PtPdPb4 (P4/mmm) was studied in PBEsol+DMFT, where its largest screened d-shell local moment in the paramagnetic phase equals 0.000 Bohr magnetons, its highest instantaneous on-site magnetic moment of the d electrons equals 0.679 Bohr magnetons and its ratio of the quasiparticle effective mass to the band mass equals 1.003.
Ta2WVSe8 (P3m1) was studied in PBEsol+DMFT, where its largest screened d-shell local moment in the paramagnetic phase equals 0.672 Bohr magnetons, its highest instantaneous on-site magnetic moment of the d electrons equals 1.906 Bohr magnetons and its ratio of the quasiparticle effective mass to the band mass equals 1.268.
Within PBEsol+DMFT, FeCo2B (Pnma) is found to have a largest screened d-shell local moment in the paramagnetic phase of 1.558 Bohr magnetons, a highest instantaneous on-site magnetic moment of the d electrons of 2.230 Bohr magnetons and a ratio of the quasiparticle effective mass to the band mass of 2.462.
Mn2S3 (R-3c) (-1.5% biaxial strain in (0001), no Poisson relaxation) was studied in PBEsol+DMFT, where its largest screened d-shell local moment in the paramagnetic phase equals 1.860 Bohr magnetons, its highest instantaneous on-site magnetic moment of the d electrons equals 2.524 Bohr magnetons and its ratio of the quasiparticle effective mass to the band mass equals 3.971.
Within PBEsol+DMFT, CoGe (P63/mmc) (started as P63/mmc) is found to have a largest screened d-shell local moment in the paramagnetic phase of 0.124 Bohr magnetons, a highest instantaneous on-site magnetic moment of the d electrons of 1.368 Bohr magnetons and a ratio of the quasiparticle effective mass to the band mass of 1.318.
Within PBEsol+DMFT, FePb (P6/mmm) is found to have a largest screened d-shell local moment in the paramagnetic phase of 1.800 Bohr magnetons, a highest instantaneous on-site magnetic moment of the d electrons of 2.314 Bohr magnetons and a ratio of the quasiparticle effective mass to the band mass of 4.651.
Mn3Cd11 (C2/m) was studied in PBEsol+DMFT, where its largest screened d-shell local moment in the paramagnetic phase equals 3.420 Bohr magnetons and its highest instantaneous on-site magnetic moment of the d electrons equals 3.535 Bohr magnetons.
Within PBEsol+DMFT, HfNbS4 (C2/m) is found to have a largest screened d-shell local moment in the paramagnetic phase of 0.210 Bohr magnetons, a highest instantaneous on-site magnetic moment of the d electrons of 1.674 Bohr magnetons and a ratio of the quasiparticle effective mass to the band mass of 1.119.
Within PBEsol+DMFT, Cs2MnI6 (Fm-3m) is found to have a largest screened d-shell local moment in the paramagnetic phase of 3.782 Bohr magnetons and a highest instantaneous on-site magnetic moment of the d electrons of 3.946 Bohr magnetons.
Within PBEsol+DMFT, TaNi2B4 (Immm) is found to have a largest screened d-shell local moment in the paramagnetic phase of 0.068 Bohr magnetons, a highest instantaneous on-site magnetic moment of the d electrons of 1.057 Bohr magnetons and a ratio of the quasiparticle effective mass to the band mass of 1.181.
LaFe2AlO6 (P4/mmm) was studied in PBEsol+DMFT, where its largest screened d-shell local moment in the paramagnetic phase equals 3.977 Bohr magnetons and its highest instantaneous on-site magnetic moment of the d electrons equals 4.113 Bohr magnetons.
Within PBEsol+DMFT, MgSc2Fe (P4/mmm) is found to have a largest screened d-shell local moment in the paramagnetic phase of 0.203 Bohr magnetons, a highest instantaneous on-site magnetic moment of the d electrons of 1.660 Bohr magnetons and a ratio of the quasiparticle effective mass to the band mass of 1.156.
Mn13Fe3 (Amm2) was studied in PBEsol+DMFT, where its largest screened d-shell local moment in the paramagnetic phase equals 0.733 Bohr magnetons, its highest instantaneous on-site magnetic moment of the d electrons equals 2.170 Bohr magnetons and its ratio of the quasiparticle effective mass to the band mass equals 1.886.
PbRhO3 (P63/mmc) (on the lattice of BaRhO3) was studied in PBEsol+DMFT, where its largest screened d-shell local moment in the paramagnetic phase equals 0.220 Bohr magnetons, its highest instantaneous on-site magnetic moment of the d electrons equals 1.361 Bohr magnetons and its ratio of the quasiparticle effective mass to the band mass equals 1.155.
Within PBEsol+DMFT, LaRuSnSi (P21/m) (using the LaRuGeSi cell parameters) is found to have a largest screened d-shell local moment in the paramagnetic phase of 0.049 Bohr magnetons, a highest instantaneous on-site magnetic moment of the d electrons of 1.424 Bohr magnetons and a ratio of the quasiparticle effective mass to the band mass of 1.048.
Ca2CoO3 (Immm) (using the Ca2MnO3 cell parameters) was studied in PBEsol+DMFT, where its largest screened d-shell local moment in the paramagnetic phase equals 2.908 Bohr magnetons and its highest instantaneous on-site magnetic moment of the d electrons equals 2.925 Bohr magnetons.
AgCrRh2 (P4/mmm) (using the MgCrRh2 cell parameters) was studied in PBEsol+DMFT, where its largest screened d-shell local moment in the paramagnetic phase equals 2.245 Bohr magnetons and its highest instantaneous on-site magnetic moment of the d electrons equals 2.856 Bohr magnetons.
Sr2CuPd3P4 (P-4m2) (under biaxial strain of -1.5% in the (001) plane) was studied in PBEsol+DMFT, where its largest screened d-shell local moment in the paramagnetic phase equals 0.021 Bohr magnetons, its highest instantaneous on-site magnetic moment of the d electrons equals 0.791 Bohr magnetons and its ratio of the quasiparticle effective mass to the band mass equals 1.016.
Within PBEsol+DMFT, Hf2CrNi (P4/mmm) (using the Hf2CrPt cell parameters) is found to have a largest screened d-shell local moment in the paramagnetic phase of 1.399 Bohr magnetons, a highest instantaneous on-site magnetic moment of the d electrons of 2.381 Bohr magnetons and a ratio of the quasiparticle effective mass to the band mass of 1.847.
Within PBEsol+DMFT, α-BiFeO3 (strained +5.4% in shear between [1-100] and [11-20]) is found to have a largest screened d-shell local moment in the paramagnetic phase of 4.685 Bohr magnetons and a highest instantaneous on-site magnetic moment of the d electrons of 4.714 Bohr magnetons.
Sn2TiS2Se4 (P3m1) was studied in PBEsol+DMFT, where its largest screened d-shell local moment in the paramagnetic phase equals 0.042 Bohr magnetons and its highest instantaneous on-site magnetic moment of the d electrons equals 1.444 Bohr magnetons.
Within PBEsol+DMFT, Mn2AlB2 MAB phase (under biaxial strain of +2.4% in the (100) plane) is found to have a largest screened d-shell local moment in the paramagnetic phase of 0.564 Bohr magnetons, a highest instantaneous on-site magnetic moment of the d electrons of 1.913 Bohr magnetons and a ratio of the quasiparticle effective mass to the band mass of 1.718.
Within PBEsol+DMFT, SrRu2O6 (P-31m) (under biaxial strain of +0.75% in the (11-20) plane) is found to have a largest screened d-shell local moment in the paramagnetic phase of 0.839 Bohr magnetons, a highest instantaneous on-site magnetic moment of the d electrons of 1.871 Bohr magnetons and a ratio of the quasiparticle effective mass to the band mass of 2.010.
L21 TiNi2Ga was studied in PBEsol+DMFT, where its largest screened d-shell local moment in the paramagnetic phase equals 0.103 Bohr magnetons, its highest instantaneous on-site magnetic moment of the d electrons equals 1.600 Bohr magnetons and its ratio of the quasiparticle effective mass to the band mass equals 1.302.